Computed values

Formula; Space group; Case; Theory; Remark; Electron work function [eV]
Cs₂RbNbOF₅ (100) surface; I4mm, tetragonal; slab thickness = 9.9 Å; DFT-PBEsol; -; 2.1
Co₄Pt₃Ni (010) surface; Immm, orthorhombic; slab thickness = 9.3 Å; DFT-HSE06; doubtful: the cells may be in different spin or electronic states, so their differences needn't come from the stated change; 4.6
Ti₆PtTe₂ (101̄0) surface; P6̄2m, hexagonal; slab thickness = 18.7 Å; HISS; -; 3.9
La₅YAg₄ (110) surface; P4/mmm, tetragonal; slab thickness = 10.6 Å; DFT-PBEsol; -; 2.9
NiCu₅ (112̄0) surface; P3̄m1, trigonal; slab thickness = 7.5 Å; DFT-r2SCAN; -; 4.4
CaScNi₂Al₄ (010) surface; Amm2, orthorhombic; slab thickness = 4.0 Å; HISS; -; 3.4
Sn3P4; R-3m; (11-20) surface, 10.2 Å film; DFT-PBEsol; -; 4.5
Pt₄Pd₃Sb (100) surface; I4/mmm, tetragonal; slab thickness = 6.0 Å; DFT-HSE06; -; 5.1
FePtNi₂ (100) surface; I4̄m2, tetragonal; slab thickness = 5.4 Å; DFT-PBEsol; -; 5.0
W₄Mo₅ (110) surface; I4/mmm, tetragonal; slab thickness = 13.3 Å; r2SCAN+SOC; -; 4.7
Sc2W2C3; C2/m; (001) surface, 15.5 Å film; DFT-r2SCAN; -; 4.4
NaCl-type SnAs (110) surface; -; slab thickness = 16.2 Å; WC; -; 4.6